Simulation summary

Calculations on TiTaPt2Si4 [P2/m] with PET-OMat-S (machine-learned potential) yield a lowest optical phonon frequency at Γ (imaginary shown as negative) of 70.29 1/cm.

With PBEsol, we obtain for BeCdClN [P3m1] (pressure: 5 GPa) a lowest optical phonon frequency at Γ (imaginary shown as negative) of 30.64 1/cm.

Calculations on Fe3Ta [Fm-3m] with MACE-MPA-0 (machine-learned potential) yield a lowest optical phonon frequency at Γ (imaginary shown as negative) of 175.7 1/cm.

With PBEsol, we obtain for zincblende gallium(III) nitride [F-43m] (+1.2% biaxial strain parallel to (110)) a lowest optical phonon frequency at Γ (imaginary shown as negative) of 512.9 1/cm.

Calculations on delafossite LaCuO2 [R-3m] with PBEsol yield a lowest optical phonon frequency at Γ (imaginary shown as negative) of 113.2 1/cm.

Calculations on HfSiO4 [F-43m] with PBEsol yield a lowest optical phonon frequency at Γ (imaginary shown as negative) of 54.65 1/cm and a mean high-frequency relative permittivity of 2.243. Measurements on HfSiO4 (phase not stated) find an electronic permittivity of 3.8.

Calculations on 1T-HfSe2 [P-3m1] with optB88-vdW yield a lowest optical phonon frequency at Γ (imaginary shown as negative) of 91.45 1/cm.

Calculations on SrZrSi2 [Amm2] with PET-OMat-S (machine-learned potential) yield a lowest optical phonon frequency at Γ (imaginary shown as negative) of 124.0 1/cm.